Simulation summary

compound & symmetry & theory & T_c obtained by solving the anisotropic Eliashberg equations [K] \\
\hline
CsCl-type LuCd & Pm-3m & anisotropic Eliashberg theory in PBEsol & 0.0 \\
LiCePd6 & Fm-3m & anisotropic Eliashberg theory in PBEsol & 0.0 \\